| compound | symmetry | theory | energy separation ΔE to the next valence band [eV] |
|---|---|---|---|
| Na2BiSbS4 | P2/m | r2SCAN | 0.38 |
| TaTeO5 | P1 | r2SCAN | 0.57 |
| SrCa5Se6 | C2/m | r²SCAN+rVV10 | 0.00 |
| Rb2LiAsO4 | Cmc21 | r2SCAN | 0.00 |
| LaGaF | R-3m | r2SCAN | 0.00 |
| FrLaS2 | R-3m | r²SCAN+rVV10 | 0.00 |
| FrNa2PS4 | I-42m | r²SCAN+rVV10 | 0.00 |
| Sr3TeO6 | P-1 | r2SCAN | 0.00 |